| Crystal | Symmetry | Case | Theory | Remark | Traction at a rigid opening displacement of 0.25 Å [GPa] | Traction at a rigid opening displacement of 0.45 Å [GPa] | Traction at a rigid opening displacement of 0.65 Å [GPa] | Traction at a rigid opening displacement of 0.9 Å [GPa] | Traction at a rigid opening displacement of 1.4 Å [GPa] | Traction at a rigid opening displacement of 2.2 Å [GPa] |
|---|---|---|---|---|---|---|---|---|---|---|
| rhodium (Rh) | Fm-3m, no. 225 | cleavage fracture on a (111) plane decorated with Pt_Rh substitutional defects, 1 Pt per 4 primitive in-plane unit cells (planar density 4.0 × 10¹⁴ cm⁻²), electrically neutral cell, fracture plane between layers initially 2.19 Å apart | DFT-r2SCAN | r2SCAN probably overstates the clean faces' magnetism | 28.7 | 33.2 | 31.0 | 25.3 | 13.8 | 4.42 |
| Mo | Im-3m | cleavage through a sheet of Ca on Mo sites in the (100) plane, 2.52 Ca per nm² or 1 per 4 primitive cells of the plane, neutral cell, cut between atomic planes 1.58 Å apart | DFT-r2SCAN | r2SCAN probably overstates the clean faces' magnetism | 25.6 | 33.2 | 34.8 | 32.0 | 21.8 | 10.7 |